Calculated properties

dimanganese arsenide (P4/nmm, No. 129) (FM) was studied in PBE+rVV10L (remark: doubtful: it includes the strain energy of another functional's geometry), where its E_form equals -0.17 eV atom⁻¹.
Within DFT-LDA, NaYNi4Si2 (P-6m2) (remark: doubtful: it includes the strain energy of another functional's geometry) is found to have an E_form of -0.47 eV atom⁻¹.
CoCu (P2/m, No. 10) was studied in DFT-LDA (remark: doubtful: it includes the strain energy of another functional's geometry), where its E_form equals 0.16 eV atom⁻¹.
indium nitride (P6_3/mmc, No. 194) was studied in PET-OMat-S (machine-learned potential), where its E_form equals 0.49 eV atom⁻¹. Experimentally, InN (P63mc) has a formation enthalpy of -4.2 kcal/mol (298 K).